Calculated properties

| crystal | space group | method | calculated band gap Eg [eV] |
|---|---|---|---|
| titanium nickel silicide TiNi15Si4 | P4/mmm | r2SCAN meta-GGA | 0.00 |
| cesium gallium hafnium chloride CsGaHfCl6 | P-31c | r2SCAN+rVV10 | 3.55 |
| cesium scandium neptunium selenide Cs3Sc3NpSe8 | R-3m | HSE06 hybrid DFT | 2.18 |
| Fe2NiPd | I4/mmm | HSE06 hybrid DFT | 0.00 |
| rubidium sodium lutetium iodide Rb2NaLuI6 | Fm-3m | HSE06 hybrid DFT | 4.41 |
| KSrGeCl5 | C2/c | HSE06 hybrid DFT | 4.89 |
| silver technetium fluoride AgTcF5 | C2/c | HSE06 hybrid DFT | 3.18 |
| lithium thallium oxide Li5TlO4 | P4_2/nmc | HSE06 hybrid DFT | 3.30 |
| cesium molybdenum oxide CsMo3O8 | P-3m1 | HSE06 hybrid DFT | 2.23 |
| ordered W0.75Mo0.25SeS | P-6m2 | GW (G0W0@r2SCAN) | 1.22 |
| Ti4Ge2CO | P-3m1 | r2SCAN meta-GGA | 0.00 |
| C13H9FN4O4 | P-1 | HSE06 hybrid DFT | 2.40 |
| Na4U3TiN8 | C2 | HSE06 hybrid DFT | 2.39 |
| LiCuP3O9 | P2_12_12_1 | HSE06 hybrid DFT | 4.52 |
| barium iridium silicide BaIr2Si9 | C2/c | r2SCAN meta-GGA | 0.42 |
| CaLaFeTaO6 | Pc | HSE06 hybrid DFT | 3.06 |